Calculated properties

* wurtzite ZnO, clean (10-10) surface, ordered monolayer of the phosphonic acid C12H27O3P (R-PO(OH)2 → RPO3H* + H*, R = dodecyl, H* on a surface anion): optB88-vdW on rev-vdW-DF2 geometries (remark: not checked against measurements; a small difference, which magnifies errors; at one density or more, a proton has passed between the heads, so the equation gives their average form) energy change per molecule added on taking the packing density from 2.98 to 3.98 per nm² (negative if energy is released) -3.6 eV
* clean Ir(111), ordered monolayer of the thiol C6H6S (R-SH → RS* + ½ H2, R = phenyl): BEEF-vdW on rev-vdW-DF2 geometries (remark: not checked against measurements; a thicker slab probably binds a little more strongly; a small difference, which magnifies errors) energy change per molecule added on taking the packing density from 3.93 to 4.49 per nm² (negative if energy is released) 0.4 eV, energy change per molecule added on taking the packing density from 4.49 to 5.24 per nm² (negative if energy is released) 0.3 eV
* bare Ta(110), ordered monolayer of the phosphonic acid C6H2F5O3P (R-PO(OH)2 → RPO3H* + ½ H2, R = pentafluorophenyl): r2SCAN+rVV10 on rev-vdW-DF2 geometries (remark: not checked against measurements; a small difference, which magnifies errors) energy change per molecule added on taking the packing density from 3.26 to 3.72 per nm² (negative if energy is released) -0.5 eV, energy change per molecule added on taking the packing density from 3.72 to 4.35 per nm² (negative if energy is released) -3.9 eV